First-principles data

compound & case & theory & remark & C_Q(⁷¹Ga) [MHz] \\
\hline
amorphous InGaZnO4 & Ga atom (bonded to 4 O at 1.83 to 1.90 Å), defect-free, quenched sample 1 & HSE06 on r2SCAN geometries & such values missed their lab check; a learned potential made the glass & -16.5 \\